monoclinic gallium oxide, C_O–V_O center, 3-fold Ga-coordinated O site (mean distance 1.91 Å) and 4-fold Ga-coordinated O site (mean distance 2.01 Å), total magnetic moment 0 μB for q = +2 and 1 μB for q = +1, metastable configuration for q = +2 by r²SCAN (remark: one charge is never the lowest (negative U); the host also self-traps holes; such barriers missed their lab check, and real ones can be far lower) → classical h⁺ capture barrier (CCD curve crossing, q_initial = +1) 0.00 eV, activation barrier for capture of a hole at charge +1, Marcus model 0.00 eV
Si vacancy near the interface between SiO2 and relaxed Si0.75Ge0.25(001), 1.2 Å into the Si0.75Ge0.25 from interface 1, at a site bonded to 1 Ge + 1 O + 2 Si by r²SCAN (remark: one site in one model; one charge is only metastable; includes a wider rearrangement of the stack; its rebonding leaves an atom further out short of a bond; not converged with the cell's size; the same calculation in HSE06 missed its lab check) → -1/-2 CTL relative to the Si0.75Ge0.25 VBM 0.76 eV
[Co(NH2OH)2(H2O)4]²⁺ + NH2OH ⇌ [Co(NH2OH)3(H2O)3]²⁺ + H2O in water, ligand, in any protonation state: hydroxylamine by PBE0-D3(BJ)/SMD//B3LYP-D4 with 12 explicit outer waters (remark: the same calculation in ωB97M-V/SMD missed its lab check; the method's mean absolute error on like measurements is 3.3 log units) → log stability constant (log₁₀ K) at 25 °C 2.7
gallium arsenide (GaAs) [F-43m], beryllium on the gallium site at the undissociated screw dislocation, Burgers vector 1/2⟨110⟩, line along ⟨110⟩, core structure: glide set, reconstructed with a double period, one defect per 16.0 Å of line by HSE06 on r2SCAN geometries (remark: not checked against measurements) → ground-state charge of the core-segregated defect with EF at the middle of the band gap -1 e, most stable charge state in the bulk with the Fermi level at mid-gap -1 e, +1/-1 charge-state transition energy at the dislocation core, referenced to the bulk valence band edge 0.58 eV
self-standing TiO2(001) film of 6 cationic layers derived from the bulk brookite structure, indexed with a = 9.2 Å, b = 5.4 Å, c = 5.1 Å, 1 × (O → 2 Cl) per 50 Å² surface cell on each side by r2SCAN on r2SCAN+rVV10 geometries (remark: not checked against measurements) → specific surface energy (mean of both faces, relative to the crystal and free HCl and H2O at 0 K) 0.6 J/m^2, reaction energy relative to the bare film per O replaced by 2 Cl, consuming HCl and releasing H2O (negative if favorable) -1.726 eV, magnitude of the vacuum-level step across the film 0.00 eV
(32-51) twin boundary in hcp zirconium by GGA-PBEsol (remark: not checked against measurements; may depend on the cell's size) → work of separation (W_sep) 3.16 J/m^2
bare Si0.5Ge0.5(100), with buckled dimers (p(2×2)), Si atom (in H6NSi2; bonded to 3 H and N; one of 2 alike) of reacted trisilylamine (split into SiH3 (on Ge) and H6NSi2 (on Si)), coverage 0.82 per nm² by PBEsol ΔSCF on r2SCAN+rVV10 geometries (remark: not checked against measurements; one random arrangement of the alloy; other products may be lower) → Si 2p3/2 binding energy shift relative to Si bonded to 3 H and N in gas-phase SiH3(NSi2H6) -1.53 eV
dissociation of adsorbed HCl into adsorbed Cl and H on Si-terminated TaSi2(10-12) precovered with 5.9 Si per nm², lateral cell area: 1.53 nm² by rev-vdW-DF2 (remark: the search may have missed a lower arrangement of the layer) → Cl-H bond length in the transition state (breaking bond) 1.45 Å, imaginary frequency of the transition state (magnitude, rigid slab) 140 cm-1, net QTAIM charge on the adsorbate in the transition state -0.20 e, ZPVE correction to the forward barrier height -0.05 eV
(0001)-oriented β-Si3N4 with 6.0 NH2 and 6.0 NH surface species per nm², band of the antisymmetric C-H stretch of CH2 bonded to two C (one mode per cell) at the reacting site after the step Ru(chd)(CO)3 → Ru(chd)(CO)2* + CO (chd = 1,3-cyclohexadiene), A_cell = 1.5 nm² by rev-vdW-DF2 (remark: such values missed their lab check in r2SCAN+rVV10; the product may have lower forms) → harmonic vibrational frequency 2924 cm-1
isolated Zn atom adsorbed at the B-type ledge of Ru(0001) (triangular microfacet geometry) by RPBE (remark: the same calculation in r2SCAN+rVV10 missed its lab check on metal adatoms) → energy change on adsorbing a free atom at the step's foot (negative if bound) -1.591 eV
elementary step Rh(cyclo[CCH2CH2CHCHCH2CH2CH])(ads) → Rh(ads) + cyclo[CCH2CH2CHCHCH2CH2CH](ads) on the Rh(100) surface by RPBE//rev-vdW-DF2 (remark: this method puts whole depositions too far uphill) → energy of reaction with all species adsorbed separately 0.47 eV
bare WC(0001), ending in W, ordered monolayer of the carboxylic acid C19H38O2 (R-COOH → RCOO* + ½ H2, R = octadecyl), 3.9 molecules per nm², 2 per cell by r2SCAN+rVV10 on rev-vdW-DF2 geometries (remark: not checked against measurements; a carboxylate has bent over, and binds through its carbon too) → reaction energy per molecule relative to the uncoated surface and gas-phase molecules (negative = favorable) -3.43 eV